First-principles data

Ca₂FeN₂ (space group C2/m)
functional: r2SCAN
bulk over shear modulus: 1.77
longitudinal sound speed: 6.34 km/s
transverse sound speed: 3.60 km/s
mean sound speed: 4.00 km/s
Debye temperature: 477 K
minimum lattice thermal conductivity: 1.2 W/(m K)

IrWTe₄ (space group Cm)
functional: r²SCAN+rVV10
bulk over shear modulus: 1.69
longitudinal sound speed: 2.75 km/s
transverse sound speed: 1.58 km/s
mean sound speed: 1.76 km/s
Debye temperature: 175 K
minimum lattice thermal conductivity: 0.37 W/(m K)

Sr₆Mn₅O₁₅ (space group R32)
functional: r²SCAN+U
bulk over shear modulus: 2.02
longitudinal sound speed: 5.97 km/s
transverse sound speed: 3.26 km/s
mean sound speed: 3.64 km/s
Debye temperature: 462 K
minimum lattice thermal conductivity: 1.3 W/(m K)

Zn(AsF₆)₂ (space group P1̄)
functional: r²SCAN+rVV10
bulk over shear modulus: 1.49
longitudinal sound speed: 3.60 km/s
transverse sound speed: 2.14 km/s
mean sound speed: 2.37 km/s
Debye temperature: 311 K
minimum lattice thermal conductivity: 0.85 W/(m K)

LiCu₂BP₂O₈(OH)₂ (space group C2/c)
functional: r2SCAN
bulk over shear modulus: 1.40
longitudinal sound speed: 6.10 km/s
transverse sound speed: 3.69 km/s
mean sound speed: 4.08 km/s
Debye temperature: 570 K
minimum lattice thermal conductivity: 1.7 W/(m K)

Yb2Ni3B6 (space group Cmmm)
functional: r2SCAN
remark: metallic, and in good metals electrons carry most of the heat
bulk over shear modulus: 1.32
longitudinal sound speed: 6.60 km/s
transverse sound speed: 4.05 km/s
mean sound speed: 4.47 km/s
Debye temperature: 613 K
minimum lattice thermal conductivity: 1.7 W/(m K)

Pd₄Pt₅In₄ (space group I4/m)
functional: r2SCAN
remark: metallic, and in good metals electrons carry most of the heat
bulk over shear modulus: 3.75
longitudinal sound speed: 4.05 km/s
transverse sound speed: 1.80 km/s
mean sound speed: 2.03 km/s
Debye temperature: 237 K
minimum lattice thermal conductivity: 0.66 W/(m K)

DyNiAl₂ (space group Cmcm)
functional: r2SCAN
remark: metallic, and in good metals electrons carry most of the heat
bulk over shear modulus: 1.56
longitudinal sound speed: 5.31 km/s
transverse sound speed: 3.12 km/s
mean sound speed: 3.46 km/s
Debye temperature: 396 K
minimum lattice thermal conductivity: 0.95 W/(m K)

AuNb₂S₆ (space group C2/m)
functional: r²SCAN+rVV10
remark: metallic, and in good metals electrons carry most of the heat
bulk over shear modulus: 1.77
longitudinal sound speed: 3.92 km/s
transverse sound speed: 2.22 km/s
mean sound speed: 2.47 km/s
Debye temperature: 272 K
minimum lattice thermal conductivity: 0.64 W/(m K)

ordered Mg₇Ga₀.₅Al₀.₅ (space group Amm2)
functional: r2SCAN
remark: metallic, and in good metals electrons carry most of the heat
bulk over shear modulus: 2.21
longitudinal sound speed: 5.71 km/s
transverse sound speed: 3.03 km/s
mean sound speed: 3.39 km/s
Debye temperature: 363 K
minimum lattice thermal conductivity: 0.85 W/(m K)

La₄AuPS₂ (space group P2/m)
functional: r²SCAN+rVV10
remark: metallic, and in good metals electrons carry most of the heat
bulk over shear modulus: 2.46
longitudinal sound speed: 4.26 km/s
transverse sound speed: 2.19 km/s
mean sound speed: 2.45 km/s
Debye temperature: 243 K
minimum lattice thermal conductivity: 0.53 W/(m K)

Au₂In₃ (space group P6₃/mmc)
functional: r2SCAN
remark: metallic, and in good metals electrons carry most of the heat
bulk over shear modulus: 3.84
longitudinal sound speed: 3.13 km/s
transverse sound speed: 1.38 km/s
mean sound speed: 1.55 km/s
Debye temperature: 162 K
minimum lattice thermal conductivity: 0.40 W/(m K)

LaAgAl3 (space group Cmcm)
functional: r2SCAN
remark: metallic, and in good metals electrons carry most of the heat
bulk over shear modulus: 2.02
longitudinal sound speed: 5.09 km/s
transverse sound speed: 2.78 km/s
mean sound speed: 3.10 km/s
Debye temperature: 334 K
minimum lattice thermal conductivity: 0.78 W/(m K)

Ta₅Nb₂ (space group I4/mmm)
functional: r2SCAN
remark: metallic, and in good metals electrons carry most of the heat
bulk over shear modulus: 3.89
longitudinal sound speed: 4.27 km/s
transverse sound speed: 1.87 km/s
mean sound speed: 2.11 km/s
Debye temperature: 240 K
minimum lattice thermal conductivity: 0.65 W/(m K)

Ba₃BiFe₂O₈ (space group P3̄m1)
functional: r²SCAN+U
bulk over shear modulus: 2.27
longitudinal sound speed: 4.73 km/s
transverse sound speed: 2.49 km/s
mean sound speed: 2.79 km/s
Debye temperature: 325 K
minimum lattice thermal conductivity: 0.83 W/(m K)

Y₂Ru₃IrGe₄ (space group P4̄m2)
functional: r2SCAN
remark: metallic, and in good metals electrons carry most of the heat
bulk over shear modulus: 2.04
longitudinal sound speed: 5.24 km/s
transverse sound speed: 2.85 km/s
mean sound speed: 3.18 km/s
Debye temperature: 364 K
minimum lattice thermal conductivity: 0.90 W/(m K)

Ni₂SnTe (space group P6̄m2)
functional: r2SCAN
remark: metallic, and in good metals electrons carry most of the heat
bulk over shear modulus: 2.18
longitudinal sound speed: 4.62 km/s
transverse sound speed: 2.47 km/s
mean sound speed: 2.75 km/s
Debye temperature: 316 K
minimum lattice thermal conductivity: 0.79 W/(m K)

Ti₃Pt₄Bi₄ (space group I4̄2m)
functional: r2SCAN
bulk over shear modulus: 2.98
longitudinal sound speed: 3.81 km/s
transverse sound speed: 1.83 km/s
mean sound speed: 2.06 km/s
Debye temperature: 216 K
minimum lattice thermal conductivity: 0.52 W/(m K)

KCa2(HPO4)(H2PO4)3·2H2O (space group P1)
functional: r2SCAN
bulk over shear modulus: 2.36
longitudinal sound speed: 5.45 km/s
transverse sound speed: 2.83 km/s
mean sound speed: 3.17 km/s
Debye temperature: 430 K
minimum lattice thermal conductivity: 1.3 W/(m K)

chalcopyrite ZnSnP₂
functional: r2SCAN
bulk over shear modulus: 1.69
longitudinal sound speed: 5.40 km/s
transverse sound speed: 3.11 km/s
mean sound speed: 3.45 km/s
Debye temperature: 363 K
minimum lattice thermal conductivity: 0.81 W/(m K)
experiment: Debye temperature = 352 K (chalcopyrite)

C₁₈H₁₆CuNa₂O₁₆ (space group P1̄)
functional: r²SCAN+rVV10
bulk over shear modulus: 2.28
longitudinal sound speed: 4.79 km/s
transverse sound speed: 2.52 km/s
mean sound speed: 2.81 km/s
Debye temperature: 399 K
minimum lattice thermal conductivity: 1.2 W/(m K)

BaSr4Te5 (space group I4/mmm)
functional: r²SCAN+rVV10
bulk over shear modulus: 1.62
longitudinal sound speed: 3.65 km/s
transverse sound speed: 2.12 km/s
mean sound speed: 2.36 km/s
Debye temperature: 208 K
minimum lattice thermal conductivity: 0.39 W/(m K)

BaAs₂Se₄ (space group Cc)
functional: r²SCAN+rVV10
bulk over shear modulus: 2.37
longitudinal sound speed: 2.71 km/s
transverse sound speed: 1.41 km/s
mean sound speed: 1.58 km/s
Debye temperature: 154 K
minimum lattice thermal conductivity: 0.33 W/(m K)

MgMoN₂ (space group P6₃/mmc)
functional: r2SCAN
bulk over shear modulus: 1.31
longitudinal sound speed: 9.15 km/s
transverse sound speed: 5.63 km/s
mean sound speed: 6.21 km/s
Debye temperature: 869 K
minimum lattice thermal conductivity: 2.5 W/(m K)

MgHfTi (space group P4/nmm)
functional: r2SCAN
remark: metallic, and in good metals electrons carry most of the heat
bulk over shear modulus: 1.68
longitudinal sound speed: 4.21 km/s
transverse sound speed: 2.43 km/s
mean sound speed: 2.69 km/s
Debye temperature: 292 K
minimum lattice thermal conductivity: 0.67 W/(m K)

LaRuSbO (space group P4/nmm)
functional: r2SCAN
remark: metallic, and in good metals electrons carry most of the heat
bulk over shear modulus: 2.10
longitudinal sound speed: 4.32 km/s
transverse sound speed: 2.33 km/s
mean sound speed: 2.60 km/s
Debye temperature: 285 K
minimum lattice thermal conductivity: 0.67 W/(m K)

Sc₆GeSi₂Se₃ (space group C2/m)
functional: r2SCAN
remark: metallic, and in good metals electrons carry most of the heat
bulk over shear modulus: 1.62
longitudinal sound speed: 5.86 km/s
transverse sound speed: 3.41 km/s
mean sound speed: 3.78 km/s
Debye temperature: 410 K
minimum lattice thermal conductivity: 0.94 W/(m K)

InAs₃ (space group R3̄m)
functional: r2SCAN
remark: metallic, and in good metals electrons carry most of the heat
bulk over shear modulus: 2.33
longitudinal sound speed: 3.58 km/s
transverse sound speed: 1.87 km/s
mean sound speed: 2.09 km/s
Debye temperature: 217 K
minimum lattice thermal conductivity: 0.50 W/(m K)

Ti₅Co₄Au (space group P4/mmm)
functional: r2SCAN
remark: metallic, and in good metals electrons carry most of the heat
bulk over shear modulus: 2.18
longitudinal sound speed: 5.65 km/s
transverse sound speed: 3.02 km/s
mean sound speed: 3.37 km/s
Debye temperature: 416 K
minimum lattice thermal conductivity: 1.1 W/(m K)

ZnIn₂SnP₄ (space group I4̄2m)
functional: r2SCAN
bulk over shear modulus: 1.85
longitudinal sound speed: 5.13 km/s
transverse sound speed: 2.88 km/s
mean sound speed: 3.20 km/s
Debye temperature: 330 K
minimum lattice thermal conductivity: 0.72 W/(m K)

C₂₀H₁₈F₄N₂NiO₆ (space group P1̄)
functional: r²SCAN+rVV10
bulk over shear modulus: 2.83
longitudinal sound speed: 3.76 km/s
transverse sound speed: 1.84 km/s
mean sound speed: 2.07 km/s
Debye temperature: 288 K
minimum lattice thermal conductivity: 0.90 W/(m K)

C₂H₆MnO₆P₂ (space group P1̄)
functional: r²SCAN+rVV10
bulk over shear modulus: 2.39
longitudinal sound speed: 6.03 km/s
transverse sound speed: 3.13 km/s
mean sound speed: 3.50 km/s
Debye temperature: 494 K
minimum lattice thermal conductivity: 1.5 W/(m K)